Calculated properties

## low-density amorphous structure of InGaZnO₄ at 5.53 grams per cubic centimetre, Zn atom (bonded to 4 O at 1.95 to 2.02 Å), undefected host, quenched structure no. 7
HSE06 on r²SCAN geometries results
remark: such values missed their lab check; a learned potential made the glass
⁶⁷Zn quadrupolar coupling constant C_Q: 27.5 MHz